With r²SCAN+rVV10, we obtain for O-substituted monolayer MoS2 with 8.6 S atoms per nm² replaced (A = 1.40 nm² per surface cell) (remark: from a provisional projection) a mean ICOHP per O–Mo bond, added O with 3 Mo neighbours of -3.51 eV and an avg. O-Mo bond order from ICOBI, added O on 3 Mo of 0.54.